## Hf1 Mo1 Nb2 in Immm, orthorhombic
r2SCAN, intrinsic part, bands filled at 300 K results
spin Hall conductivity in r2SCAN with the spin along its own flow: 94 ħ/e S/cm
spin Hall conductivity in r2SCAN: -264 ħ/e S/cm

## Os3 W1 in P6_3/mmc, hexagonal
r2SCAN, intrinsic part, bands filled at 300 K results
spin Hall conductivity in r2SCAN with the spin along its own flow: 254 ħ/e S/cm
spin Hall conductivity in r2SCAN: -168 ħ/e S/cm

## TaCuAl in Amm2
r2SCAN, intrinsic part, bands filled at 300 K results
spin Hall conductivity in r2SCAN with the spin along its own flow: 251 ħ/e S/cm
spin Hall conductivity in r2SCAN: -143 ħ/e S/cm

## Pt5B2 in C2/c
r2SCAN, intrinsic part, bands filled at 300 K results
spin Hall conductivity in r2SCAN with the spin along its own flow: 88 ħ/e S/cm
spin Hall conductivity in r2SCAN: 450 ħ/e S/cm

## Si1 Ta2 in I4/mcm, tetragonal
r2SCAN, intrinsic part, bands filled at 300 K results
spin Hall conductivity in r2SCAN with the spin along its own flow: 48 ħ/e S/cm
spin Hall conductivity in r2SCAN: -1281 ħ/e S/cm

## Ca5 Zn3 in I4/mcm, tetragonal
r2SCAN, intrinsic part, bands filled at 300 K results
remark: without its moments
spin Hall conductivity in r2SCAN with the spin along its own flow: 38 ħ/e S/cm
spin Hall conductivity in r2SCAN: 90 ħ/e S/cm

## Al3 Ca3 Zn8 in Immm, orthorhombic
r2SCAN, intrinsic part, bands filled at 300 K results
spin Hall conductivity in r2SCAN with the spin along its own flow: 84 ħ/e S/cm
spin Hall conductivity in r2SCAN: 61 ħ/e S/cm

## ThSbSe in P4/nmm
r2SCAN, intrinsic part, bands filled at 300 K results
spin Hall conductivity in r2SCAN with the spin along its own flow: 68 ħ/e S/cm
spin Hall conductivity in r2SCAN: -51 ħ/e S/cm